Computed values

Task: estimate the VASP (PBEsol with hybrid band edges) result for 4H-SiC:Al ([Al] = 10^17 cm⁻³, growth temperature 1500 °C, anion share 1) (remark: in holes, at the solubility limit).
Answer: log10 of the doping limit per cm³ 16.83

Q: What does our DFT code (r2SCAN) give for SnSe with 30% SnS, doped with 10^19.1 cm⁻³ Ag, grown at 700 °C with anion share 1 (remark: in holes, at the solubility limit)?
A: The log10 of the doping limit per cm³ is 20.46.

Q: What does VASP (PBEsol) give for GaSb with 10^20 cadmium dopant atoms per cubic centimetre, synthesized at 400 °C with the anion share set to 0.65 (remark: in holes, at the solubility limit)?
A: The log10 of the doping limit per cm³ is 20.06.

Q: What does VASP (PBEsol) give for 50% InAs-alloyed GaAs:Hg (N_Hg = 10^20.1 cm⁻³, T_growth = 900 °C, anion share = 0.75) (remark: in holes, at the solubility limit)?
A: The log10 of the doping limit per cm³ is 19.60.